Computed values

F on O's site in amorphous In-Zn oxide (In:Zn = 1:1), at an O site originally bonded to Zn at 1.93 Å, Zn at 1.95 Å, In at 2.05 Å, Zn at 2.18 Å / HSE06 (remark: a learned potential made the glass; not checked against measurements; one site in one model; includes a lasting rearrangement of the glass) / (-/+) CTL below the CBM: -2.41 eV
the gas-phase dissociative electron attachment e⁻ + Al(SiH3)3 → Al(SiH3)2⁻ + SiH3 / ωB97M-V//ωB97X-D3(BJ) (remark: not checked against measurements) / thermodynamic threshold energy at 0 K: 0.98 eV
gas-phase ion-pair formation e⁻ + MoOCl(NMe2) → MoO(NMe2)⁺ + Cl⁻ + e⁻ / ωB97M-V//ωB97X-D3(BJ) (remark: not checked against measurements; a ground state's spin is unsure) / thermodynamic threshold energy at 0 K: 8.01 eV
NaCl (Fm-3m), mode I cleavage on (110), separated between two adjacent mixed Na–Cl layers, originally 1.98 Å apart / PBEsol on rescaled r2SCAN geometries (remark: not checked against measurements) / relaxed work of separation W_sep in the 1×1 surface cell (both surfaces combined): 0.709 J/m2 / unrelaxed work of separation (both surfaces combined): 0.763 J/m2 / maximum traction under rigid separation (estimated at the r2SCAN peak-traction opening): 4.34 GPa
Si-doped InAs (F-43m, 2.8×10²⁰ cm⁻³, 1.56% of As sites substituted), ordered neutral dopants, r2SCAN+rVV10 lattice parameters of the pristine host, spin-orbit coupling neglected / TASK on r2SCAN geometries (remark: not checked against measurements) / Ω_cell × rms hole–dopant matrix element M_kk′ for k and k′ 0.45 Å⁻¹ apart at 0.17 eV from the band edge: 67 eV Å³
NH3 adsorbate on a hydroxylated monoclinic HfO2(-111) surface with terminal and bridging OH coverages of 2.3 and 2.3 per nm², respectively, molecularly adsorbed at 0.76 per nm² / rev-vdW-DF2//r2SCAN+rVV10 (remark: not checked against measurements) / energy of adsorption, negative when adsorption is favorable: -1.32 eV
an interstitial O2 molecule in amorphous In-Ga-Zn oxide (In:Ga:Zn = 2:3:1), at a site beside a void where it rests at charge 0 as a triplet O2 molecule, with O bonded to no metal, and O bonded to no metal, Fermi level at the conduction band minimum, against O2 gas / HSE06 (relaxed in HSE06) (remark: a learned potential made the glass; not checked against measurements, and a related check on crystals missed; without dispersion; one site in one model; includes a lasting rearrangement of the glass) / energy required to form the defect in charge state -2: -0.60 eV
reaction Ru(C6H6)(chd)* → Ru(cyclo[CCHCHCHCHCH])(chd)* + H* on Ru(0001) precovered with 3.8 NH per nm², 1.59 nm² cell, chd: 1,3-cyclohexadiene / r2SCAN+rVV10//rev-vdW-DF2 (remark: the same calculation in rev-vdW-DF2 missed its lab check on clean surfaces' barriers) / E_a from the adsorbed reactant: 0.85 eV / transition-state destabilisation relative to the clean surface, both energies referenced to the gas (positive = less stable): 0.77 eV
gaseous IrS, name: iridium monosulfide / ωB97M-V//ωB97X-D3(BJ) / cation relaxation energy (E_relaxed − E_neutral geometry): -0.01 eV / energy change of the anion on relaxation from the neutral geometry: 0.00 eV
charge-compensated Sr-doped tetragonal ZrO2 (P42/nmc) with Sr on 3.12% of cation sites and vacancies on 1.56% of O sites, epitaxially strained to the (001) plane of the polar phase at 0% biaxial strain, in its own lowest-energy orientation, single Zr31SrO63 SQS / LDA (remark: not checked against measurements) / theoretical band gap E_g (counting any defect levels): 3.86 eV
the second transition state in the aqueous oxidation of the Si-H bond of Si(GeH3)3-H (a cluster model of SiGe) by H2O2, 3 further explicit waters, etchant at 1 mol/L, multistep oxidation; at this point: H-O forms, Si-H breaks and O-O breaks / B3LYP-D4/C-PCM / Si–H(leaving group) distance: 1.546 angstrom / modulus of the imaginary frequency ω_i: 557 cm^-1
gaseous trimethyl(methylcyclopentadienyl)platinum (Pt(MeCp)Me3), Pt atom (bonded to 8 C), free molecule / r2SCAN on r2SCAN+rVV10 geometries / net Bader charge of the platinum atom in the ground state: 0.48 e / final-state Bader charge of Pt, including the core-hole charge: 0.45 e
clean Si(001)-2×1 with a single Ge atom immediately beneath the site, reaction SiH2Cl2(g) → SiHCl2* + H* (dissociative adsorption) at the two atoms of one dimer (bare Si and bare Si), slab model with a 2.36 nm² lateral cell / RPBE//r2SCAN+rVV10 (remark: not checked against measurements) / adsorption energy prior to reaction, negative for binding: 0.17 eV / energy of reaction, from isolated reactants to product: -1.65 eV
gaseous Ni(MeCp)F⁻, doublet, anion of: fluoro(methylcyclopentadienyl)nickel / ωB97X-D3(BJ) / shortest center-to-ligand Ni-C distance: 2.041 angstrom / longest Ni(center)–C(ligand) distance: 2.669 angstrom / nickel–fluorine distance: 1.843 angstrom / F-Ni-MeCp angle: 158 degrees
breakup of the free negative ion FeOCl2⁻ into FeOCl⁻ and Cl fragments / ωB97M-V//ωB97X-D3(BJ) (remark: not checked against measurements; unsure, as CCSD(T) disagrees) / energy of dissociation at 0 K: 3.71 eV
β-Ga2O3, oxygen monovacancy (VO), O site type: 3 × Ga at mean 1.91 Å, spin polarization 0 μB at q = +2 and 1 μB at q = +1, metastable minimum used for q = +2 / DD-r2SCAN (remark: one charge is never the lowest (negative U); from an extrapolated curve; such values missed their lab check) / Franck–Condon shift d_FC in charge state +1, from the geometry of charge state +2: 2.21 eV